Computed values

Q: What does DFT (PBEsol) give for Li3TiTaSi2O10 (space group Cmme)?
A: The magnetization M is 0.00 μB/atom.

Q: What does DFT (PBEsol) give for BaAgAl4Si2 (space group R-3m, rhombohedral)?
A: The specific surface energy of the easiest face in its most favourable termination is 0.86 J m-2 and the work function Φ for the most stable facet and termination is 1.62 eV.

Q: What does r²SCAN+rVV10 give for the (0001) facet of Cs2Sc5S6 (space group R-3m, rhombohedral)?
A: The surface energy per unit area is 0.13 J m-2.

Q: What does r²SCAN+U give for WMoO6 (space group Pmn21, orthorhombic)?
A: The mass density is 5.82 g/cm³ and the formation energy ΔEcp relative to the most competing phases is 3 meV per atom.

Task: estimate the r²SCAN+rVV10 result for the (010) facet of In5Te6 (space group C2/m, monoclinic).
Answer: workfunction 4.50 eV

Q: What does hybrid DFT (HSE06) give for CuHgSiPS2 (space group C2/m, monoclinic)?
A: The calculated electronic band gap is 0.78 eV.

Q: What does DFT (r2SCAN) give for the (105) facet of SmFe2Si2 (space group I4/mmm, tetragonal) (spin-restricted)?
A: The surface energy per unit area is 1.91 J m-2.

Q: What does DFT (r2SCAN) give for N at an interstitial site (N_i) in Y10Ge5Sb (space group Amm2, orthorhombic)?
A: The N binding energy (one added atom) is 3.62 eV and the partial atomic volume of a single added N atom is -4.5 Å^3.

Task: estimate the DFT (r2SCAN) result for KCaAu2As2 (space group P-3m1, trigonal).
Answer: shear modulus 24 GPa and Young's modulus E 61 GPa

Q: What does DFT (r2SCAN) give for NbSi2N4 (space group P63/mmc, hexagonal)?
A: The maximum local moment m_max is 0.37 μ_B, the saturation magnetization is 0.00 T and the energy change from FM to the most stable non-FM ordering is -4.4 meV per magnetic atom.

Task: estimate the r²SCAN+rVV10 result for CdSbP (space group C2, monoclinic).
Answer: formation energy per atom -0.05 eV/atom

Task: estimate the DFT (r2SCAN) result for a neutral vacancy on the O sublattice (V_O) in TaO(AsO4) (space group Pnma, orthorhombic) (O-rich limit).
Answer: formation energy E_f 2.27 eV

Q: What does r²SCAN+rVV10 give for CsIn3Br6 (space group Pnnm, orthorhombic)?
A: The magnetization M is 0.00 μB/atom.

Task: estimate the r²SCANh result for Y3FeO6 (space group Cmc21, orthorhombic).
Answer: maximum local moment m_max 3.72 μ_B, saturation magnetization 0.44 T and energy change from FM to the most stable non-FM ordering 1 meV per magnetic atom

Task: estimate the DFT (r2SCAN) result for BaSrCuSF3 (space group P4/nmm, tetragonal).
Answer: formation energy per atom -3.12 eV/atom

Task: estimate the DFT (r2SCAN) result for ScHfN (space group R3m).
Answer: cell volume per atom 15.2 A^3/atom

Task: estimate the DFT (r2SCAN) result for NiTa2O6 (space group P42/mnm, tetragonal).
Answer: magnetization M 0.00 μB/atom

Q: What does DFT (r2SCAN) give for BaSr2TiO5 (space group I4/mcm, tetragonal) (spin-restricted)?
A: The bulk elastic modulus is 82 GPa.

Q: What does hybrid DFT (HSE06) give for KCuPtS3 (space group P63/mcm, hexagonal)?
A: The calculated electronic band gap is 1.56 eV.

Q: What does r²SCAN+U+rVV10 give for ZnV2O6 (space group C2/c, monoclinic)?
A: The shear modulus is 30 GPa and the Young's modulus E is 79 GPa.

Task: estimate the DFT (r2SCAN) result for La2ReC (space group P4/mbm).
Answer: mass density 7.31 g/cm³, E_coh 5.71 eV/atom and density of states at the Fermi energy 0.867 per eV per atom

Task: estimate the r²SCAN+rVV10 result for Sc16O15 (space group R-3m, rhombohedral).
Answer: formation energy per atom -3.10 eV/atom

Task: estimate the r²SCAN+rVV10 result for the (0001) facet of KLa2Te3 (space group P-3m1, trigonal).
Answer: surface energy per unit area 0.48 J m-2

Task: estimate the r²SCAN+rVV10 result for a neutral Zn vacancy in Ti6PdZn (space group Pm-3).
Answer: vacancy-induced Δμ_tot 0.00 μ_B

Q: What does DFT (PBEsol) give for Zr3PS4 (space group R-3m, rhombohedral)?
A: The mass density is 4.24 g/cm³, the formation energy ΔEcp relative to the most competing phases is 68 meV per atom and the density of states at the Fermi energy is 0.21 per eV per atom.

Q: What does hybrid DFT (HSE06) give for CuAu-ordered GaAlN2?
A: The magnetization M is 0.00 μB/atom.

Q: What does band alignment in G0W0 (on r²SCAN's bands) give for the (010) facet of Ba3AlHO4 (space group Pnma, orthorhombic) (remark: about 0.5 eV more on a face of like energy)?
A: The G₀W₀ ionization energy (IE) of the lowest-energy facet is 4.78 eV and the electron affinity χ at the G_0W_0 level is -1.55 eV.

Task: estimate the DFT (r2SCAN) result for Sr6CuNi4O15 (space group C2, monoclinic).
Answer: bulk elastic modulus 113 GPa

Task: estimate the r²SCAN+rVV10 result for Ba4InC6H4 (space group P-3m1) (remark: the magnetic order is undecided).
Answer: magnetization M 0.03 μB/atom

Task: estimate the G₀W₀@r²SCAN result for Cs4NbAsS3 (space group P1, triclinic).
Answer: calculated G₀W₀ gap 3.18 eV

Q: What does r²SCAN+rVV10 give for HfHgB (space group P-3m1, trigonal)?
A: The cell volume per atom is 15.4 A^3/atom.

Q: What does r²SCAN+rVV10 give for PdRuIr2Te8 (space group P21/m, monoclinic)?
A: The magnetization M is 0.00 μB/atom.